{"formula": "clean Ru(0001)", "case": "C atom (in C2H6ClSi; bonded to 3 H and Si, and to Ru of the surface) of reacted SiMe2Cl2 (split into C2H6ClSi (on Ru) and Cl (on Ru)), adsorbate coverage of 0.99 per nm²", "xc": "RPBE ΔSCF on r2SCAN+rVV10 geometries", "remark": "its lab check passed, but had no case like this; other products may be lower", "core-level C 1s binding energy (from the Fermi level, calibrated to one measured line) [eV]": 283.72}
{"formula": "bare Ir(111)", "case": "C atom (bonded to 3 H and Ga; C-Ga 1.95 Å; one of 2 alike) of intact adsorbed GaMe3, coverage 0.98 per nm²", "xc": "r2SCAN ΔSCF on r2SCAN+rVV10 geometries", "remark": "its lab check passed, but had no case like this; at best metastable, as a reacted form is lower", "core-level C 1s binding energy (from the Fermi level, calibrated to one measured line) [eV]": 283.46}
{"formula": "bare Si(100) p(2×2) surface with tilted dimers", "case": "C atom (in C5H7O; bonded to H and 2 C) of reacted acetylacetone (enol) (split into C5H7O (on Si) and OH (on Si)), adsorbate coverage of 0.85 per nm²", "xc": "HSE06 ΔSCF on r2SCAN+rVV10 geometries", "remark": "other products may be lower; less sure, as electrons probably drifted into a level that the hole pulls down", "core-level C 1s binding energy (from the vacuum level of the adsorbate-free surface, calibrated to one measured line) [eV]": 289.86}
{"formula": "α-cristobalite SiO2(101) with 4.9 Q³ silanols/nm²", "case": "C atom (in C7H10HfN; bonded to 2 H, N and Hf) of the adsorbed product of the step O-Hf(C5H5)(NMe2)2* → O-Hf(C5H5)(NMeCH2)* + HNMe2 (earlier: HfCp(NMe2)3 binds at O-H and loses NMe2 as HNMe2), adsorbate coverage of 0.61 per nm²", "xc": "HSE06 ΔSCF on r2SCAN+rVV10 geometries", "remark": "its lab check passed, but had no case like this; the product may have lower forms", "core-level C 1s binding energy (from the vacuum level of the adsorbate-free surface, calibrated to one measured line) [eV]": 288.83}
{"formula": "Mo(110)-(2×1) with 0.5 ML of O in threefold hollow sites", "case": "C atom (in C3H9Si; bonded to 3 H and Si; one of 3 alike) of reacted SiMe3(OEt) (split into C3H9Si (on O) and C2H5O (on Mo)), adsorbate coverage of 0.89 per nm²", "xc": "PBEsol ΔSCF on r2SCAN+rVV10 geometries", "remark": "its lab check passed, but had no case like this; other products may be lower", "core-level C 1s binding energy (from the Fermi level, calibrated to one measured line) [eV]": 284.14}
{"formula": "monoclinic HfO2(001) between Ti3AlC(001) electrodes", "case": "C atom (bonded to 6 Ti at 2.02 to 2.21 Å; 3.0 Å from the defect's centre; 1.9 Å into the electrode from the electrode's outer plane) at interstitial O (4.1 Å into the electrode from the electrode's outer plane) in a stack", "xc": "r2SCAN ΔSCF", "remark": "atoms' shifts narrowly missed their lab check; one small model of the interface; the stack's own moments are left out", "core-level C 1s binding energy (from the Fermi level, calibrated to one measured line) [eV]": 282.10, "core-level C 1s binding-energy shift (relative to the mean line inside the electrode without the defect) [eV]": 0.12}
{"formula": "bare monoclinic HfO2(-111)", "case": "C atom (bonded to 3 H and In; C-In 2.18 Å) of intact adsorbed InMe3, coverage 0.76 per nm²", "xc": "PBEsol ΔSCF on r2SCAN+rVV10 geometries", "remark": "its lab check passed, but had no case like this", "core-level C 1s binding energy (from the vacuum level of the adsorbate-free surface, calibrated to one measured line) [eV]": 288.81}
{"formula": "clean W(110)", "case": "C atom (in C4H12N2Sn; bonded to 3 H and N; one of 4 alike) of reacted Sn(NMe2)4 (split into C4H12N2Sn (on W) and 2 × C2H6N (on W)), adsorbate coverage of 0.88 per nm²", "xc": "PBEsol ΔSCF on r2SCAN+rVV10 geometries", "remark": "its lab check passed, but had no case like this; other products may be lower; the hole is probably overscreened in this small cell; a charge-transfer final state, so the main line may lie higher", "core-level C 1s binding energy (from the Fermi level, calibrated to one measured line) [eV]": 286.08}
{"formula": "hydroxylated anatase TiO2(001), with 4.7 terminal OH per nm²", "case": "C atom (in C4H12N, which has no bond to the surface; bonded to 2 H, N and C) of reacted BuNH2 (turned into C4H12N (with H from the slab, with no bond to the surface)), coverage 0.78 per nm²", "xc": "PBEsol ΔSCF on r2SCAN+rVV10 geometries", "remark": "the real surface's full reconstruction is left out; other products may be lower", "core-level C 1s binding energy (from the vacuum level of the adsorbate-free surface, calibrated to one measured line) [eV]": 292.15}
{"formula": "clean surface of InGaZnO4 in the amorphous phase", "case": "C atom (in C5HF6O2; bonded to O and 2 C; one of 2 alike) of reacted hexafluoroacetylacetone (enol) (split into C5HF6O2 (on In and Zn) and H (on O)), adsorbate coverage of 0.86 per nm²", "xc": "PBEsol ΔSCF on r2SCAN+rVV10 geometries", "remark": "its lab check passed, but had no case like this; one small patch, and a learned potential made the glass; other products may be lower; less sure, as electrons probably drifted into a level that the hole pulls down", "core-level C 1s binding energy (from the vacuum level of the adsorbate-free surface, calibrated to one measured line) [eV]": 293.18}
{"formula": "clean α-Al2O3(0001)", "case": "C atom (bonded to 3 H and C; one of 4 alike) of intact adsorbed Hf(NEtMe)4, adsorbate coverage of 0.73 per nm²", "xc": "r2SCAN ΔSCF on r2SCAN+rVV10 geometries", "remark": "its lab check passed, but had no case like this", "core-level C 1s binding energy (from the vacuum level of the adsorbate-free surface, calibrated to one measured line) [eV]": 289.58}
{"formula": "pristine AlN(10-10)", "case": "C atom (in C3H9Si; bonded to 3 H and Si, and to Al of the surface) of reacted SiMe4 (split into C3H9Si (on Al and N) and CH3 (on Al)), adsorbate coverage of 1.08 per nm²", "xc": "PBEsol ΔSCF on r2SCAN+rVV10 geometries", "remark": "its lab check passed, but had no case like this; other products may be lower", "core-level C 1s binding energy (from the vacuum level of the adsorbate-free surface, calibrated to one measured line) [eV]": 289.84}
{"formula": "bare Cu(111)", "case": "C atom (in C2H5; bonded to 3 H and C) of reacted ZnEt2 (split into C2H5Zn (on Cu) and C2H5 (on Cu)), coverage 0.67 per nm²", "xc": "RPBE ΔSCF on r2SCAN+rVV10 geometries", "remark": "its lab check passed, but had no case like this; other products may be lower", "core-level C 1s binding energy (from the Fermi level, calibrated to one measured line) [eV]": 284.39}
{"formula": "bare NiSi (010) substrate (Pnma axes, b < a, c)", "case": "C atom (bonded to H, 2 C and Co; one of 2 alike) of intact adsorbed CoCp(CO)2, adsorbate coverage of 0.89 per nm²", "xc": "PBEsol ΔSCF on r2SCAN+rVV10 geometries", "remark": "its lab check passed, but had no case like this; the thin slab distorts; the surface is metastable, as it has a lower form; partly dissociated, with a bond stretched by over 18%; a bond of the surface opens", "core-level C 1s binding energy (from the Fermi level, calibrated to one measured line) [eV]": 284.18}
{"formula": "bare RuAl(110)", "case": "C atom (bonded to 3 H and O; C-O 1.40 Å) of intact adsorbed Ti(OMe)4, coverage 1.00 per nm²", "xc": "PBEsol ΔSCF on r2SCAN+rVV10 geometries", "remark": "its lab check passed, but had no case like this", "core-level C 1s binding energy (from the Fermi level, calibrated to one measured line) [eV]": 285.76}
{"formula": "gaseous tris(tert-butoxy)(hydroxy)silane (Si(OH)(OtBu)3)", "case": "C atom (bonded to 3 H and C; one of 9 alike), gas phase, single molecule", "xc": "r2SCAN ΔSCF on r2SCAN+rVV10 geometries", "core-level C 1s binding energy (from the vacuum level, calibrated to one measured line) [eV]": 290.18, "core-level C 1s binding-energy shift (relative to C bonded to 4 H in gaseous CH4) [eV]": -0.67, "initial-state part of the C 1s shift (relative to C bonded to 4 H in gaseous CH4) [eV]": 0.11, "final-state (screening) part of the C 1s shift (relative to C bonded to 4 H in gaseous CH4) [eV]": -0.78}